Li2CoNiO4 in C2/m / GGA-PBEsol / energy of formation: -1.48 eV per atom
ordered Ba0.5Sr0.5TiSe3 in No. 123 / SevenNet-l3i5 (machine-learned potential) (remark: without LO-TO splitting) / top optical phonon: 241 cm⁻¹
InAl2 in I4/mmm, at 4 GPa / LDA (remark: doubtful) / mean Fermi velocity: 11.79 10⁵ m/s
PdNiGe in P3m1, -0.8% biaxial strain in the (0001) plane / MACE-MPA-0 (machine-learned potential) / volume: 14.3 Å³ per atom
ordered Mg0.5Zn0.5Se in No. 123 / GGA-PBE / bulk modulus: 65 GPa
CrFeNi2 in No. 47, +1.6% biaxial strain in the (001) plane / AM05 / net moment: 0.00 μB per atom
ZrTi2S6 in No. 164, on the lattice of ZrSn2S6 / r²SCAN / hole mass (harmonic mean over directions): 0.848 m_e
ordered Ge0.75Si0.25 in No. 156, +4.5% shear strain between [0001] and [11-20] / Tersoff (force field) / energy relative to the unstrained cell: 7.209 meV/atom / shear stress: 2.321 GPa
BePbSTe in No. 160, -2.4% uniaxial strain along [11-20] / rev-vdW-DF2 (remark: doubtful) / density of states within about 0.2 eV of the Fermi level: 0.266 states/eV per atom
ordered RuGe0.25Si0.75 in No. 146, +4.5% biaxial strain in the (11-20) plane / r²SCAN / energy relative to the unstrained cell: 62.22 meV/atom / mean in-plane stress, positive in tension: 15.35 GPa
Si2CGe in No. 156, -2.25% uniaxial strain along [0001], other dimensions held / CHGNet 0.3.0 (machine-learned potential) (remark: doubtful: it relaxed to a cell whose proportions differ from the given one's by over 8%) / energy relative to the unstrained cell: 5.355 meV/atom / uniaxial stress, positive in tension: -5.288 GPa
YNi3B4O12 in No. 155 / r²SCAN / largest spin moment on one atom: 1.220 μB
Pt3HgO6 in No. 65 / AM05 (remark: doubtful: the gap is so narrow that the bands may be crossed or inverted) / calculated band gap: 0.12 eV
In4P2AsSb in P-42m / SevenNet-0 (machine-learned potential) / lowest optical phonon at the zone centre (negative if imaginary): 50.09 cm⁻¹
ordered GeS0.5Se0.5 in No. 11 / LDA (VWN) / mean electron mass: 0.24 electron masses
w-BN in P63mc, -3% biaxial strain in the (10-10) plane, other dimensions held / non-SCC DFTB (tight binding) / lowest optical phonon at the zone centre (negative if imaginary): 480.4 cm⁻¹